| crystal | symmetry | case | theory | remark | result | lab value |
|---|---|---|---|---|---|---|
| Ag1 Cu1 Ga2 Se4 | I-4, #82 | O<sub>i</sub><sup>0</sup> center, simulation box of 32 atoms | DFT (PBEsol) | - | maximum host-atom displacement 0.553 angstrom | - |
| H4 Li2 Pd1 | I4/mmm, #139 | - | DFT (PBE) | - | a 4.841 angstrom; cell length c 5.663 angstrom; mass density 3.111 g/cm³; mean nearest-neighbour distance 1.810 angstrom; minimum atomic pair distance r<sub>min</sub> 1.646 angstrom | - |
| Al3 Ga2 In1 N6 (010) | Cm, #8 | 9.6-Å-thick slab | DFT (PBEsol) | - | EA 4.00 eV | - |
| fcc cobalt metal (001) | - | 8.8-Å-thick slab | DFT (PBE) | - | magnetic moment per atom 1.76 Bohr magnetons per atom | - |
| Li3 Na1 O4 Pb1 | P-1, #2 | - | DFT (PBEsol) | - | static relative permittivity 15.1 | - |
| Ba1 O6 Pb1 Sn1 Ti1 | F-43m, #216 | - | DFT (PBE) | - | mass density 7.467 g/cm³; mean nearest-neighbour distance 2.176 angstrom; a 8.143 angstrom; average distance from Ba to its 12 nearest neighbors 2.880 angstrom; average distance from Pb to its 12 nearest neighbors 2.880 angstrom | - |
| tin(IV) oxide | I-4, #82 | - | HSE06@PBE | - | calculated band gap 3.87 eV | SnO2 (tetragonal): band gap = 3.6 eV (bulk value) |
| ordered W<sub>0.5</sub>Mo<sub>0.5</sub>O<sub>3</sub> | P4cc, #103 | W<sub>Mo</sub><sup>0</sup> center, 32-atom supercell, elemental reference states | PW91 | doubtful: it includes the strain energy of another functional's geometry | formation enthalpy -0.97 eV | - |